Simulation summary

[LAK] Cr₃MnSi₄ in R3 (remark: doubtful: it includes the strain energy of another functional's geometry): ΔEf = 0.0 eV/atom